1. clean Ge(100)-p(2×2) with buckled dimers, N atom (in C2H6N; bonded to 2 C, and to Ge of the surface) of the adsorbed product of the step Sn(NMe2)4 → Sn(NMe2)3* + NMe2*, surface concentration Γ = 0.78 nm⁻²: r²SCAN on r²SCAN+rVV10 geometries (remark: the product may have lower forms) ground-state Bader charge of N -1.26 e, Q$_{Bader}$ of N (final state, incl. core-hole charge) -1.19 e, increase in the adsorbate's Bader electron population with the core hole (an overestimate of the charge transfer) 0.30
2. indium gallium oxide (amorphous, 1 In per 5 Ga), O atom (neighbours Ga at 1.84 Å (which has 4 O), Ga at 1.86 Å (4 O), In at 2.15 Å (5 O)), defect-free, melt-quenched sample 6, broadened by 1 eV, energy scale aligned to the experimental peak of ZnO: r²SCAN with half a core hole (remark: not checked against measurements; a learned potential made the glass) O K-edge absorption intensity at the top of peak 1 of 2 (as a cross section) 1.17 Mb, O K-edge absorption cross section at the 2nd of 2 peaks 1.10 Mb
3. clean ($\bar{1}$11) face of ZrO$_2$ in the monoclinic phase, Cl atom (bonded to Si; 1.9 Å above the adsorbate-free surface's top heavy atom) of intact adsorbed SiCl4, surface concentration Γ = 0.75 nm⁻²: r²SCAN ΔSCF on r²SCAN+rVV10 geometries (remark: its lab check passed, but had no case like this; at best metastable, as a reacted form is lower) Cl 2p3/2 core-level binding energy (CLBE, from the surface's pre-adsorption vacuum level, aligned to one measured peak) 204.08 eV
4. bare InAs(110), C atom (in CH3O; bonded to 3 H and O) of the adsorbed product of the step MeOH → OMe* + H* (MeOH dissociates at a bond to H), coverage 0.64 per nm²: r²SCAN ΔSCF on r²SCAN+rVV10 geometries (remark: not checked against measurements; the product may have lower forms) C 1s XPS chemical shift from C bound to 3 H and one O in gaseous methanol -2.50 eV, initial-state part of the C 1s shift (relative to C bonded to 3 H and O in gaseous MeOH) -0.48 eV, final-state (screening) part of the C 1s shift (relative to C bonded to 3 H and O in gaseous MeOH) -2.02 eV